First-principles data

DD-RSH-CAM run on greenockite (cadmium monosulfide), Pt_i center (remark: a lower state may be missing; a charge may not be stable; this method missed its lab check on levels) finished: no-phonon line energy for electron trapping by the defect in charge state +1 = 1.62 eV, lattice reorganization energy λ (e⁻ capture, initial q = +1) = 0.43 eV, ⟨ħω⟩ (e⁻ capture, initial q = +1) = 30 meV, lower limit of the Huang-Rhys parameter for electron capture at q = +1 = 14.3, classical ΔE_b for nonradiative electron capture at charge +1 = 0.83 eV, photoluminescence peak energy for radiative recombination of a conduction-band electron with the defect in charge state +1 = 1.19 eV